compound, space group, system, method, remark, result
ZrHfN2, R-3m, using the YHfN2 cell parameters, DFT-LDA, -, DOS near E_F (about ±0.2 eV) 0.332 states/eV per atom; mean Fermi velocity ⟨v_F⟩ 7.927 10⁵ m/s
Y2In, P63/mmc, -1.2% uniaxial strain along [1-100], DFT-LDA, -, DOS near E_F (about ±0.2 eV) 1.456 states/eV per atom
ScGa2Al3, P-4m2, -, DFT-LDA, -, DOS near E_F (about ±0.2 eV) 0.483 states/eV per atom
BaAuZn2, R-3m, -, DFT (PBEsol), -, DOS near E_F (about ±0.2 eV) 0.685 states/eV per atom; mean Fermi velocity ⟨v_F⟩ 5.168 10⁵ m/s; Hill shear modulus 16.22 GPa; Young's modulus (Voigt–Reuss–Hill average) 44.06 GPa; stiffness matrix element C11 110.2 GPa; stiffness matrix element C12 55.43 GPa
Ag2Cu, P4/nmm, -, AM05, -, DOS near E_F (about ±0.2 eV) 0.280 states/eV per atom
MnFeNiGa, F-43m, at 5 GPa, r2SCAN meta-GGA, -, DOS near E_F (about ±0.2 eV) 0.541 states/eV per atom; mean Fermi velocity ⟨v_F⟩ 2.089 10⁵ m/s; spin polarization ratio near the Fermi energy 68.99 %; maximum site-projected spin moment 3.112 Bohr magnetons
Co4HfNbSi4, Cmmm, +1.6% [100] uniaxial strain, HSE06 hybrid DFT, -, DOS near E_F (about ±0.2 eV) 0.305 states/eV per atom; E_strained − E_unstrained 3.746 meV/atom; σ_uniaxial (tensile > 0) 5.755 GPa
HgScAu2Si2, P-6m2, -, r2SCAN+SOC, -, DOS near E_F (about ±0.2 eV) 0.292 states/eV per atom
BaTiAs2, P63/mmc, using the BaHfAs2 cell parameters, MS-PBEl, -, DOS near E_F (about ±0.2 eV) 0.249 states/eV per atom
TaTiGe2Si2, C2, -, WC, -, DOS near E_F (about ±0.2 eV) 0.305 states/eV per atom
InZn2Sn, Fm-3m, -, MS-PBEl, -, DOS near E_F (about ±0.2 eV) 0.426 states/eV per atom
TaMoIr2, I-4m2, -, HSE06 hybrid DFT, -, DOS near E_F (about ±0.2 eV) 0.658 states/eV per atom; mean Fermi velocity ⟨v_F⟩ 4.810 10⁵ m/s
Si3CSn2, Imm2, "+1.5% biaxial strain in the (100) plane, other dimensions held", SCAN, -, DOS near E_F (about ±0.2 eV) 0.141 states/eV per atom
ZnCP2, R-3m, -, r2SCAN meta-GGA, -, DOS near E_F (about ±0.2 eV) 0.357 states/eV per atom; mean Fermi velocity ⟨v_F⟩ 7.019 10⁵ m/s
Mn3Pt2, P4/mmm, -, PBEsol+SOC, not the ground state; doubtful, DOS near E_F (about ±0.2 eV) 0.814 states/eV per atom; maximum site-projected spin moment 3.627 Bohr magnetons; largest single-atom μ_orb (magnitude) 0.038 Bohr magnetons
Nb2CSb, R-3m, -, LAK, -, DOS near E_F (about ±0.2 eV) 0.697 states/eV per atom; mean Fermi velocity ⟨v_F⟩ 4.175 10⁵ m/s
Sn5Pb3Si2, Cm, -, HSE06 hybrid DFT, -, DOS near E_F (about ±0.2 eV) 0.067 states/eV per atom
YZn2Ge, P4/mmm, under biaxial strain of +2.4% in the (001) plane, DFT (PBEsol), -, DOS near E_F (about ±0.2 eV) 0.298 states/eV per atom; mean Fermi velocity ⟨v_F⟩ 8.775 10⁵ m/s; E_strained − E_unstrained 12.04 meV/atom; avg. in-plane stress (+ = tension) 4.230 GPa
ZrTiZn4, F-43m, -, WC, -, DOS near E_F (about ±0.2 eV) 0.701 states/eV per atom; spin polarization ratio near the Fermi energy -24.68 %; maximum site-projected spin moment 1.057 Bohr magnetons
ZrCoGe2Si2, R3m, using the TiCoGe2Si2 cell parameters, AM05, -, DOS near E_F (about ±0.2 eV) 0.265 states/eV per atom
Mg3Sc4Ru, P4/mmm, -, r2SCAN meta-GGA, -, DOS near E_F (about ±0.2 eV) 0.630 states/eV per atom
InGa2PSb2, P3m1, -, rMS-RPBEl, -, DOS near E_F (about ±0.2 eV) 0.079 states/eV per atom
hexagonal Pd2Ge, -, "(0001) in-plane biaxial strain of -3%, no out-of-plane cell relaxation", MS-B86bl, -, DOS near E_F (about ±0.2 eV) 0.196 states/eV per atom; E_strained − E_unstrained 39.01 meV/atom; avg. in-plane stress (+ = tension) -15.03 GPa
Ti2S, P63/mmc, -, optB86b-vdW, -, DOS near E_F (about ±0.2 eV) 0.705 states/eV per atom